Simulation summary

Task: estimate the DFT-r2SCAN result for the (102) surface of Ni3Hf2P3 (space group Pnma, #62) (no spin).
Answer: workfunction 3.85 eV

Q: What does r²SCAN+rVV10 give for Li2CuSb (space group F-43m)?
A: The magnetization M is 0.00 μB per atom.

Q: What does DFT-HSE06 give for GaMg2AgS4 (space group I-42m, #121) (temperature: 300)?
A: The c-axis lattice thermal conductivity at room temperature from the Boltzmann transport equation with HSE06 is 3.39 W/mK.

Q: What does DFT-HSE06 give for Mg2C3 (space group C2/m, #12)?
A: The computed Eg (direct) is 3.10 eV.

Task: estimate the DFT-r2SCAN result for ZnMg2Te3 (space group Cc, #9).
Answer: mean atomic volume 32.0 Å³ per atom

Task: estimate the r²SCAN+rVV10 result for ordered Hg0.25Cd0.75Te (space group I-42m, #121).
Answer: shear modulus of elasticity 14 GPa and Young modulus 37 GPa

Task: estimate the DFT-r2SCAN result for the (0001) surface of theta-Ni2Si (no spin).
Answer: surface energy 1.93 J m-2

Q: What does DFT-r2SCAN give for InZnAsTe (space group R3m, #160)?
A: The lattice thermal conductivity along the a axis at room temperature from the Boltzmann transport equation with r2SCAN is 12.58 W/mK, the b-axis κl at room temperature obtained by solving the BTE with the r²SCAN functional is 12.58 W/mK, the lattice thermal conductivity κL in the c direction at room temperature from the phonon BTE with the r2SCAN functional is 10.14 W/mK, the phonon mean-free-path at a normalised accumulated thermal conductivity of 0.5 at room temperature (Peierls–Boltzmann equation, r²SCAN) is 184.6 nm, the κL (avg., isotopically pure, 300 K, r2SCAN-BTE) is 11.95 W/mK and the four-phonon (4ph) share of scattering among the phonons responsible for heat transport at room temperature from the Peierls–Boltzmann equation in r2SCAN is 13.7 %.

Task: estimate the an independent-particle absorption spectrum (r²SCAN, shifted to HSE06's gap) result for TaPaO5 (space group C2/c, #15).
Answer: computed optical absorption edge minus bandgap 0.34 eV, birefringence value (Δn) at λ = 589 nm 0.134 and index of refraction at 589 nm 2.16

Q: What does DFT-r2SCAN give for the (103) surface of Be2CaN2 (space group I4/mcm, #140)?
A: The surface energy is 1.28 J m-2.

Q: What does r²SCANh give for BaGa2O4 (space group P63)?
A: The E_form is -2.47 eV per atom.

Task: estimate the DFT-HSE06 result for CuGd3O6 (space group P-1, #2).
Answer: computed band gap Eg 2.17 eV

Q: What does r²SCAN+rVV10 give for SnGa4As2Se (space group I-42m, #121)?
A: The magnetization M is 0.00 μB per atom.

Q: What does DFT-HSE06 give for Ca2Si5N8 (space group Cc, #9)?
A: The computed Eg (direct) is 4.89 eV.

Q: What does DFT-HSE06 give for dolomite-type SrSnB2O6 (space group R-3, #148)?
A: The lattice thermal conductivity κa at room temperature (Boltzmann transport, HSE06 hybrid functional) is 8.95 W/mK, the b-axis lattice thermal conductivity at room temperature (HSE06, phonon BTE) is 8.95 W/mK, the c-axis lattice thermal conductivity at room temperature from the Boltzmann transport equation with HSE06 is 5.39 W/mK, the mean free path above which phonons carry half of the heat at room temperature (Boltzmann transport, HSE06) is 43.0 nm, the HSE06-BTE average κ_lat at room temperature with no isotope scattering is 7.86 W/mK and the 4-phonon scattering normalised by total scattering for heat-transporting modes at room temperature (phonon Boltzmann equation, HSE06 hybrid DFT) is 6.5 %.

Task: estimate the DFT-HSE06 result for Ca3Sb2 (space group Ia-3, #206).
Answer: E_form -1.09 eV per atom
When Ca3Sb2 (hexagonal, P-3m1) is measured, the formation enthalpy is -728 kJ/mol (298 K).

Task: estimate the AMSET without the carriers' screening of phonons (r²SCAN's bands fitted to HSE06's, with spin-orbit coupling) result for InLaO3 (space group P63cm, #185).
Answer: Fröhlich scattering fraction for electrons in the impurity-free crystal at 900 K 99 %, n-type power factor anisotropy at 900 K (AMSET, best-axis peak over worst-axis value at the same doping) 1.4, n-type PF_max at 900 K (AMSET, best axis) 2.7 μW/(cm K²), n-type electrical conductivity from AMSET at a carrier density of 10¹⁹ cm⁻³ and T = 900 K 13 S/cm and AMSET-calculated mobility at 900 K for an electron concentration of 10¹⁹ cm⁻³ 8 cm2/V·s

Q: What does DFT-HSE06 give for KScW2O8 (space group P-3m1)?
A: The computed band gap Eg is 5.75 eV.

Q: What does rev-vdW-DF2 give for MgBi2Te4 (space group R-3m, #166)?
A: The ρ_calc is 6.94 g/cm^3 and the E_hull (compound itself excluded from the hull) is 4 meV per atom.

Q: What does r²SCAN+rVV10 give for Nb2Se9 (space group P-1)?
A: The bulk modulus is 21 GPa.

Task: estimate the Boltzmann equation in r²SCAN result for V2SnO6 (space group P42/mnm, #136) (temperature: 300) (remark: without scattering by spins).
Answer: average lattice thermal conductivity at room temperature from the Boltzmann transport equation with r2SCAN 6.15 W/mK, r2SCAN phonon thermal conductivity κph in the direction of poorest heat conduction at room temperature 5.88 W/mK and maximum-to-minimum directional phonon thermal conductivity ratio at room temperature from the r²SCAN functional 1.07

Q: What does r²SCAN+U give for SrCr3P4O14 (space group P21/c, #14)?
A: The shear modulus of elasticity is 38 GPa and the Young modulus is 94 GPa.

Task: estimate the DFT-r2SCAN result for Li3Ti4O8 (space group R-3m).
Answer: mean atomic volume 9.7 Å³ per atom

Task: estimate the the Boltzmann equation for a metal (on r²SCAN's electron-phonon coupling, with PBEsol's spin-orbit correction) result for L12 Rh3Ta.
Answer: electron mean free path λ at room temperature (r2SCAN, with any SOC correction) 13.3 nm, phonon-limited electrical resistivity at room temperature (r2SCAN, including any spin-orbit correction) 8.78 μΩ cm, r2SCAN square-wire resistivity ρ (w = 8 nm, T = 300 K, any SOC correction included) 21.2 μΩ cm, r2SCAN Drude scattering time τ of electrons at room temperature, including any SOC correction 18.1 fs, resistivity anisotropy ρ_max/ρ_min (r2SCAN, with any spin-orbit correction) 1.00 and electrical resistivity due to phonon scattering at room temperature in the direction of highest conductivity (r²SCAN plus any spin-orbit coupling correction) 8.78 μΩ cm

Q: What does DFT-r2SCAN give for the (01-15) surface of FeCo (space group R-3m)?
A: The surface energy is 2.48 J m-2.

Q: What does DFT-HSE06 give for MoBi3O7 (space group C2, #5)?
A: The max. atomic moment is 0.43 μB and the saturation magnetisation μ_0M_s is 0.00 T.

Q: What does DFT-r2SCAN give for Zn3Pt6Sr2 (space group R-3c, #167)?
A: The bulk modulus is 124 GPa.

Task: estimate the a fit to the RPA's screening (on r²SCAN's bands) result for WSrN3 (space group P1, #1).
Answer: inverse screening length 1.38 Å⁻¹

Task: estimate the DFT-HSE06 result for Sc2GeTe4 (space group C2/m, #12).
Answer: E_form -1.01 eV per atom

Q: What does DFT-HSE06 give for LuP3O9 (space group Cc, #9)?
A: The computed band gap Eg is 7.67 eV.

Task: estimate the r²SCAN+U+rVV10 result for VCrO5 (space group P4/n, #85).
Answer: bulk modulus 48 GPa

Q: What does DFT-r2SCAN give for the (310) surface of SnCu5 (space group C2/m, #12)?
A: The surface energy is 1.09 J m-2.